Simulation summary

Compound  System  Theory  Remark  Result
pristine β-Ga₂O₃(010)  N atom (in C4H12N2Si; bonded to 2 C and Si) of reacted SiH(NMe2)3 (split into C4H12N2Si (on Ga and O), H (on Ga) and C2H6N (on Ga)), coverage 0.73 × 10¹⁴ cm⁻²  r²SCAN on r²SCAN+rVV10 geometries  the surface is metastable, as it has a lower form; other products may be lower  Bader charge of N (ground state) -1.59 e; Bader charge of N (with the core hole, counting its charge) -1.35 e; adsorbate's gain of Bader electrons with the core hole (which overstates the charge transfer) 0.20
clean anatase-TiO₂(101) slab  N atom (in C8H24N4Ta; bonded to 2 C and Ta, and to Ti of the surface; one of 3 alike) of the adsorbed product of the step Ta(NMe2)5 → Ta(NMe2)4* + NMe2*, coverage 0.86 × 10¹⁴ cm⁻²  r²SCAN on r²SCAN+rVV10 geometries  the product may have lower forms  Bader charge of N (ground state) -1.24 e; Bader charge of N (with the core hole, counting its charge) -1.19 e; adsorbate's gain of Bader electrons with the core hole (which overstates the charge transfer) 0.31; range of the initial-state N 1s shifts over the like atoms (highest less lowest) 0.14 eV
pristine β-Si₃N₄(0001)  surface N atom (bonded to 3 Si; 0.4 Å below the adsorbate-free surface's top heavy atom; N-Si 1.68 to 1.78 Å) beside reacted SF6 (split into F2S (on N) and 4 × F (on Si)), coverage 0.67 × 10¹⁴ cm⁻²  r²SCAN on r²SCAN+rVV10 geometries  the surface is metastable, as it has a lower form; other products may be lower  Bader charge of N (ground state) -2.23 e; Bader charge of N (with the core hole, counting its charge) -1.69 e
bare AlN(101̄0) surface  surface N atom (bonded to 4 Al; 0.1 Å below the adsorbate-free surface's top heavy atom; one of 2 alike) beside reacted hexafluorobutadiene (split into 3 × F (on Al) and C4F3 (on Al and N)), coverage 1.08 × 10¹⁴ cm⁻²  r²SCAN on r²SCAN+rVV10 geometries  other products may be lower  Bader charge of N (ground state) -2.39 e; Bader charge of N (with the core hole, counting its charge) -1.75 e; range of the initial-state N 1s shifts over the like atoms (highest less lowest) 0.15 eV
hexagonal gallium nitride  B_Ga-S_N associate, charge +1, atom: N with 1 B at 1.59 Å and 3 Ga at 1.99 to 2.03 Å, 1.6 Å from the defect  DFT-r2SCAN  -  Bader charge of N (ground state) -1.77 e; change in the Bader charge of N (from the perfect crystal) -0.16 e